When the recoil ejection of CuO from the surface of clean Cu(111) surface after addition of 4.6 O/nm² (outward-normal kick to the whole CuO group incl. shared ligands, 9 Cu-Cu and 2 O-Cu bonds to the surface, Cu 1.10 Å below the highest atom, 0.66 nm² cell, 0 K, single trajectory at 7.869 eV recoil) is calculated with r2SCAN molecular dynamics, the instantaneous restoring force experienced by the CuO moiety at time 128.42 fs is 1.89 eV/Å and the instantaneous restoring force experienced by the CuO moiety at time 180.31 fs is 0.42 eV/Å.